{"compound": "(221)-oriented HfGdLa2O5N surface", "space_group": "Cmc2_1", "method": "DFT-r2SCAN", "remark": "may be polar", "surface energy γ [J/m2]": 1.20}
{"compound": "Nd28C2O41", "space_group": "P3", "method": "DFT-HSE06", "remark": "4f levels left out", "computed energy gap [eV]": 4.59}
{"compound": "CsCaYTe3 (cesium calcium yttrium telluride)", "space_group": "P2_1/m", "system": "(001) surface", "method": "r2SCAN+rVV10", "ionisation energy I at the semilocal level [eV]": 1.79, "E_vac − E_CBM (semilocal DFT) [eV]": 0.18}
{"compound": "Mg-Ag-Tl compound Mg4Ag3Tl", "space_group": "P4/mmm", "method": "DFT-r2SCAN", "formation energy [eV/atom]": -0.16}
{"compound": "Na7EuBe8SiO32As7", "space_group": "C2", "method": "DFT-r2SCAN", "cell volume per atom [Å3/atom]": 12.2}
{"compound": "In7AlSb8", "space_group": "F-43m", "method": "r2SCAN+rVV10", "cell volume per atom [Å3/atom]": 33.9}
{"compound": "Ir-Ga compound Ir2Ga", "space_group": "P2/m", "system": "(10-1) surface", "method": "DFT-r2SCAN", "surface energy γ [J/m2]": 1.78}
{"compound": "Na2MgSiTe4", "space_group": "Pc", "method": "DFT-HSE06", "computed lowest direct bandgap [eV]": 2.82, "computed energy gap including spin-orbit interaction [eV]": 2.57, "ρ [g/cm3]": 3.54, "decomposition energy (negative if stable) [meV/atom]": 43}
{"compound": "Ta4W3As2 (tantalum tungsten arsenide)", "space_group": "I4/mmm", "method": "DFT-r2SCAN", "cell volume per atom [Å3/atom]": 17.1}
{"compound": "RuRh3P3 (ruthenium rhodium phosphide)", "space_group": "Pnma", "system": "(410) surface", "method": "DFT-r2SCAN", "fluorine adsorption energy calculated with the r²SCAN functional [eV]": -1.06}
{"compound": "Th4O7 (thorium oxide)", "space_group": "Fd-3m", "system": "(110) surface", "method": "r2SCAN+rVV10", "surface energy γ [J/m2]": 1.47}
{"compound": "KAgS (potassium silver sulfide)", "space_group": "Cmcm", "method": "r2SCAN+rVV10", "formation energy [eV/atom]": -0.78}
{"compound": "Tl2Ir2O7 (thallium iridium oxide)", "space_group": "Imma", "method": "DFT-r2SCAN", "formation energy [eV/atom]": -0.90}
{"compound": "Ru7PtB16 (ruthenium platinum boride)", "space_group": "Imm2", "system": "compare: mixture", "method": "BEEF-vdW", "BEEF-vdW formation energy [eV/atom]": -0.190, "standard deviation σ_BEEF of the formation energy E_f [eV/atom]": 0.085, "spread in the energy relative to the mixture of competing phases [meV/atom]": 13, "ensemble probability of stability against decomposition into its competing phases [%]": 0.00}
{"compound": "Ni-Cu-Sn compound NiCu2Sn3", "space_group": "Cmmm", "method": "DFT-r2SCAN", "ρ [g/cm3]": 8.22, "decomposition energy (negative if stable) [meV/atom]": 99, "energy of cohesion [eV/atom]": 3.66, "electronic DOS g(E_F) [per eV per atom]": 0.40}
{"compound": "λ-SmBO3", "method": "DFT-HSE06", "remark": "4f moments left out", "magnetic moment per atom [μB per atom]": 0.00}
{"compound": "MgZnO2 (magnesium zinc oxide)", "space_group": "Pmmn", "method": "DFT-r2SCAN", "ρ [g/cm3]": 5.29, "decomposition energy (negative if stable) [meV/atom]": 48}
{"compound": "Ge5Si11", "space_group": "P1", "method": "DFT-HSE06", "magnetic moment per atom [μB per atom]": 0.00}
{"compound": "Sr3Te2Br2", "space_group": "R-3m", "system": "Rb on Sr's site", "method": "the study of a defect in DD-RSH-CAM (with r2SCAN+rVV10's lattice and size correction)", "donor level below the CBM (DD-RSH-CAM) [eV]": 3.23, "defect acceptor level above the VBM (DD-RSH-CAM) [eV]": 0.73, "min(E_T − E_V, E_C − E_T) for the deepest defect level in DD-RSH-CAM [eV]": 0.73}
{"compound": "KNa3Ga4Te8 (potassium sodium gallium telluride)", "space_group": "P422", "system": "(100) surface", "method": "band alignment in G0W0 (on r2SCAN's bands)", "IP (G0W0) [eV]": 6.34, "electron affinity χ at the G_0W_0 level [eV]": 4.96, "G0W0 driving force for photocatalytic hydrogen evolution at pH 7 [eV]": -0.93, "OER overpotential χ(O₂) supplied by the G₀W₀ valence band edge at pH 7 [eV]": 1.09, "lower of the G0W0 driving forces for HER and OER on the most stable facet at pH 7 [eV]": -0.93}
{"compound": "Cu-Zn compound Cu4Zn", "space_group": "Immm", "system": "no spin", "method": "DFT-r2SCAN", "ρ [g/cm3]": 8.96, "electronic DOS g(E_F) [per eV per atom]": 0.277}
{"compound": "TiIrGe (titanium iridium germanide)", "space_group": "Pnma", "system": "(101) surface", "method": "DFT-r2SCAN", "surface energy γ [J/m2]": 1.85}
{"compound": "Pd-Zn compound Pd3Zn", "space_group": "Pm-3m", "method": "DFT-r2SCAN", "formation energy [eV/atom]": -0.32}
{"compound": "Rb2NiSe2 (rubidium nickel selenide)", "space_group": "Immm", "method": "DFT-r2SCAN", "magnetic moment per atom [μB per atom]": 0.00}